Calculated properties

## a Si vacancy near the interface of SiO2 on 4H-SiC(1-100), 2.1 Å into the 4H-SiC from interface 2, at a site bonded to 4 C
hybrid DFT (HSE06) results
remark: one site in one model; the defect moves or rebonds away from this site; includes a wider rearrangement of the stack; this method missed its lab check
optical transition level for charge +1 → 0 above EV of 4H-SiC: 2.91 eV
reorganization energy in the final charge state, q = +1 → 0: 0.43 eV
optical transition level for charge 0 → +1 above EV of 4H-SiC: 1.78 eV
reorganization energy in the final charge state, q = 0 → +1: 0.71 eV
ΔQ (+1/0): 1.2 amu^½ Å